Simulation summary

According to LDA (VWN), a sheet of LaAuSTe (space group R-3m) (1L) has a mean density of states in a window of roughly ±0.2 eV centred on E_F of 0.036 states/eV per atom.
According to GGA-PBEsol, the (1 0 0) surface of Mn2CoAl2B2 (space group Cmmm) (5.7 Å thick layer) has a mean density of states in a window of roughly ±0.2 eV centred on E_F of 0.664 states/eV per atom, a near-E_F spin polarization of -20.01 % and a maximum site-projected spin moment of 2.270 μ_B.
According to TM, the (0 1 0) surface of HfNiP (space group Pnma) (5.5 Å thick layer) has a mean density of states in a window of roughly ±0.2 eV centred on E_F of 0.812 states/eV per atom.
At the HSE level, Fe2Co3Pd3 (space group P3m1) shows a mean density of states in a window of roughly ±0.2 eV centred on E_F of 0.314 states/eV per atom, a near-E_F spin polarization of -30.40 % and a maximum site-projected spin moment of 3.392 μ_B.
At the GGA-PBEsol level, the (1 0 0) surface of Hf2CoSn (space group P21/m) (16.3 Å thick layer) shows a mean density of states in a window of roughly ±0.2 eV centred on E_F of 0.808 states/eV per atom.
At the GGA-PBEsol level, Mg2Sc2Zr (space group I4/mmm) shows a mean density of states in a window of roughly ±0.2 eV centred on E_F of 0.956 states/eV per atom, a Hill-averaged shear modulus G_H of 34.14 GPa, a Young's modulus E in the Hill approximation of 84.85 GPa, a single-crystal elastic constant C11 of 109.2 GPa, a single-crystal elastic constant C12 of 15.21 GPa and a single-crystal elastic constant C13 of 42.63 GPa.
At the HISS+SOC level, the (1 0 0) surface of MoRu2Ni (space group Imm2) (8.1 Å thick layer) shows a mean density of states in a window of roughly ±0.2 eV centred on E_F of 0.651 states/eV per atom.
At the GGA-PBEsol level, Ti2Ir (space group I4/mmm) shows a mean density of states in a window of roughly ±0.2 eV centred on E_F of 0.413 states/eV per atom, an avg. Fermi velocity v_F of 4.657 10⁵ m/s, a Hill-averaged shear modulus G_H of 104.6 GPa, a Young's modulus E in the Hill approximation of 266.6 GPa, a single-crystal elastic constant C11 of 324.0 GPa and a single-crystal elastic constant C12 of 134.8 GPa.
At the DFT-LDA level, the (0 0 1) surface of Ba2IrO4 (space group I4/mmm) (6.6 Å thick layer) shows a mean density of states in a window of roughly ±0.2 eV centred on E_F of 0.549 states/eV per atom.
At the SCAN+rVV10 level, the (0 1 0) surface of NiSbAs (space group Pmn21) (9.8 Å thick layer) shows a mean density of states in a window of roughly ±0.2 eV centred on E_F of 0.289 states/eV per atom.
According to r²SCAN, the (1 1 0) surface of AgZn4 (space group C2/m) (10.5 Å thick layer) has a mean density of states in a window of roughly ±0.2 eV centred on E_F of 0.280 states/eV per atom.
According to DFT-LDA, PuOI (space group P4/nmm) (remark: doubtful) has a mean density of states in a window of roughly ±0.2 eV centred on E_F of 2.070 states/eV per atom and a near-E_F spin polarization of 100 %.
At the r²SCAN+rVV10 level, the (11-20) surface of PtNiF2 (space group R-3m) (7.0 Å thick layer) shows a mean density of states in a window of roughly ±0.2 eV centred on E_F of 0.435 states/eV per atom, a near-E_F spin polarization of -89.90 % and a maximum site-projected spin moment of 1.732 μ_B.
At the r²SCAN+SOC level, the (1 1 0) surface of HfRhCuZn (space group F-43m) (10.9 Å thick layer) shows a mean density of states in a window of roughly ±0.2 eV centred on E_F of 0.635 states/eV per atom.
At the rev-vdW-DF2 level, Sb3Se4 (space group C2/m) shows a mean density of states in a window of roughly ±0.2 eV centred on E_F of 0.333 states/eV per atom.
At the rVV10 level, a sheet of GeP (space group R3m) (thickness of 4 layers) shows a mean density of states in a window of roughly ±0.2 eV centred on E_F of 0.053 states/eV per atom.
According to GGA-PBEsol, the (1 0 0) surface of La2Au2Ga (space group P4/mbm) (3.9 Å thick layer) has a mean density of states in a window of roughly ±0.2 eV centred on E_F of 1.149 states/eV per atom.
At the GGA-PBEsol level, the (0 0 1) surface of Zr2CuGe4 (space group Cmcm) (3.8 Å thick layer) shows a mean density of states in a window of roughly ±0.2 eV centred on E_F of 0.648 states/eV per atom.
According to DFT-LDA, the (10-10) surface of Ti3ZnN (space group P63/mmc) (9.8 Å thick layer) has a mean density of states in a window of roughly ±0.2 eV centred on E_F of 0.871 states/eV per atom.
According to DFT-LDA, CoB (space group I41/amd) has a mean density of states in a window of roughly ±0.2 eV centred on E_F of 0.739 states/eV per atom.
At the HSE level, the (1 0 0) surface of Ti4CrGa3 (space group I4/mmm) (4.3 Å thick layer) shows a mean density of states in a window of roughly ±0.2 eV centred on E_F of 0.814 states/eV per atom.
According to r²SCAN, the (1 1 0) surface of NbRu5Si4 (space group P4/mmm) (4.1 Å thick layer) has a mean density of states in a window of roughly ±0.2 eV centred on E_F of 0.753 states/eV per atom.
According to HSE, CrRh (space group P4/mmm) has a mean density of states in a window of roughly ±0.2 eV centred on E_F of 0.482 states/eV per atom and an avg. Fermi velocity v_F of 6.963 10⁵ m/s.
At the DFT-LDA level, the (010) surface of Cu2InSeS2 (space group Cc) (11.6 Å film) shows a mean density of states in a window of roughly ±0.2 eV centred on E_F of 0.588 states/eV per atom.
According to GGA-PBEsol, the (10-10) surface of ZrNiGe (space group P63mc) (14.1 Å thick layer) has a mean density of states in a window of roughly ±0.2 eV centred on E_F of 0.539 states/eV per atom.
According to r²SCAN, the (10-10) surface of HfCrP (space group P-62m) (11.4 Å thick layer) has a mean density of states in a window of roughly ±0.2 eV centred on E_F of 0.421 states/eV per atom, a near-E_F spin polarization of -47.11 % and a maximum site-projected spin moment of 2.853 μ_B.
According to PBEsol+SOC, GdNiAl (space group P-62m) has a mean density of states in a window of roughly ±0.2 eV centred on E_F of 0.793 states/eV per atom, a maximum site-projected spin moment of 6.774 μ_B and a magnitude of the largest atomic orbital magnetic moment of 0.038 μ_B.
According to GGA-PBEsol, the (1 1 0) surface of Fe5Pt3PdNi (space group P4mm) (5.6 Å thick layer) has a mean density of states in a window of roughly ±0.2 eV centred on E_F of 0.952 states/eV per atom, a near-E_F spin polarization of -58.63 % and a maximum site-projected spin moment of 3.178 μ_B.
At the GGA-PBEsol level, the (0 1 0) surface of Ti5TaN6 (space group C2/m) (9.0 Å thick layer) shows a mean density of states in a window of roughly ±0.2 eV centred on E_F of 0.408 states/eV per atom.
At the r²SCAN+SOC level, the (0 0 1) surface of RhPt2 (space group I41/amd) (11.6 Å thick layer) shows a mean density of states in a window of roughly ±0.2 eV centred on E_F of 1.682 states/eV per atom.
According to SG4, ThCuAsO (space group P4/nmm) has a mean density of states in a window of roughly ±0.2 eV centred on E_F of 0.054 states/eV per atom, a Hill-averaged shear modulus G_H of 75.31 GPa, a Young's modulus E in the Hill approximation of 191.9 GPa, a single-crystal elastic constant C11 of 271.0 GPa, a single-crystal elastic constant C12 of 83.25 GPa and a single-crystal elastic constant C13 of 104.8 GPa.
At the GGA-PBEsol level, the (1 0 0) surface of Ta2NiGe (space group P21/m) (9.6 Å thick layer) shows a mean density of states in a window of roughly ±0.2 eV centred on E_F of 0.812 states/eV per atom.